Computed values

Ca₆Sn₂O (P3̄m1, trigonal) / r2SCAN / number of electrons outside the atoms per formula unit: 0.84
PbPa₂F₁₁ (Ibam, orthorhombic) / r2SCAN / Bader partial charge averaged over Pb sites: 1.71 e / Bader partial charge averaged over Pa sites: 3.15 e / Bader partial charge averaged over F sites: -0.73 e
CaY₃Cu₄ (R3̄m, rhombohedral) / r2SCAN / N(EF): 0.58 per eV per atom
Li2PuAu2Sb2 (R-3m) / r2SCAN / Au–Sb nearest-neighbor distance: 2.76 Å / Li–Au nearest-neighbor distance: 2.76 Å / Pu–Sb nearest-neighbor distance: 3.19 Å
ordered ScHf₀.₅Zr₀.₅As₂ (P2/m, monoclinic) / r2SCAN / ε1 at 633 nm: 6.8 / absorptive part ε2 of the complex permittivity for 633 nm light: 9.0
Cs₃Ru₂OCl₁₀ (I4/mmm, tetragonal) / r²SCAN+rVV10 / largest spin magnetic moment in an atom-centered sphere: 0.97 μB
melilite-type Ba₂ZnGe₂O₇ / r2SCAN / average Bader volume of Ba: 24.8 Å^3 / average Bader volume of Zn: 11.2 Å^3 / average Bader volume of Ge: 8.4 Å^3 / average Bader volume of O: 16.6 Å^3
ordered Cs₀.₂Rb₀.₈F (C2/m, monoclinic) / r2SCAN / calculated smallest direct band-gap energy Eg,dir: 6.42 eV
Sb₂AsSe (Cm, monoclinic) / r²SCAN+rVV10 / Bader partial charge averaged over Sb sites: 0.54 e / Bader partial charge averaged over As sites: -0.45 e / Bader partial charge averaged over Se sites: -0.64 e
Zn₃Co₂Al₄O₁₂ (C2/m, monoclinic) / r²SCAN+U / Al–O nearest-neighbor distance: 1.90 Å / Co–O nearest-neighbor distance: 1.92 Å / Zn–O nearest-neighbor distance: 1.93 Å
P₂O₅ (P4₁2₁2, tetragonal) / r2SCAN / average Bader volume of P: 2.5 Å^3 / average Bader volume of O: 12.6 Å^3
KRa2BiO5 (Immm) / HSE06 / calculated bandgap energy: 2.67 eV
Eu(SH)Br (P63mc) / r²SCAN+U / average spin moment per Eu atom including induced moments: 6.98 μB
TlSbB₂O₆ (Cc, monoclinic) / r2SCAN / electron effective mass m*: 1.30 m_0
Y₂Ir₄GaGe₃ (P4̄m2, tetragonal) / r2SCAN / V/N: 17.7 Å^3/atom
Y₃Mg₃PtCuZn (P6̄, hexagonal) / r2SCAN / ρ × λ (worst axis): 22.4 ×10⁻¹⁶ Ω m²
Ba₂CaAuO₆ (Fm3̄m, cubic) / r2SCAN / calculated bandgap energy: 0.00 eV
Zr₅Ru₄Zn (P4/mmm, tetragonal) / r2SCAN / free-carrier plasma frequency: 2.69 eV / vF,rms: 5.23 ×10⁵ m/s / ρ0λ product: 39.1 ×10⁻¹⁶ Ω m² / minimum plasma frequency: 1.80 eV / largest intraband plasma frequency: 3.04 eV / ρλ along the most favorable axis: 32.2 ×10⁻¹⁶ Ω m²
CrMnFeAs (F-43m) / r2SCAN / E_f: -0.01 eV atom⁻¹
ordered LaSb₀.₅As₀.₂₅P₀.₂₅ (P2/m, monoclinic) / r²SCAN+rVV10 / ρ × λ (worst axis): 252 ×10⁻¹⁶ Ω m²
BaEuZnTe3 (Cmcm) / r²SCAN+rVV10 / average Bader volume of Ba: 29.2 Å^3 / average Bader volume of Eu: 21.3 Å^3 / average Bader volume of Zn: 16.9 Å^3 / average Bader volume of Te: 45.6 Å^3
Ba₃Au₃In (C2/m, monoclinic) / r2SCAN / DOS(EF) (with SOC): 0.61 per eV per atom
CaCo₄In₆ (I4̄2m, tetragonal) / r2SCAN / N(EF): 0.15 per eV per atom
Cs₅Cu₃I₂Cl₆ (Cmcm, orthorhombic) / r²SCAN + spin-orbit coupling / valence-band spin splitting: 0.00 meV / α (VB spin splitting): 0.00 eV Å / spin splitting ΔCB: 0.00 meV / conduction-band spin-splitting coefficient α: 0.00 eV Å